Calculations on Al3Cr2Si [Fd-3m] with DFT-PBE yield a net spin moment of 0.56 Bohr magnetons per atom. With DFT-PBE, we obtain for Cu2TiV [Pmm2] an atomic volume of 13.6 A^3/atom.